According to HSE, a (100)-oriented surface of RbC2N7O6 (P-1) (top layer half a layer of O, then O, from the bulk band edges) has an ionization energy of 8.29 eV.

At the DD-RSH-CAM level, Co on Te's site in Bi3(TeO6)(BO3) (P63) (remark: further charges may be stable) shows a transition level above valence band (-3/-4) of 1.70 eV and a transition level below conduction band (-3/-4) of 3.15 eV.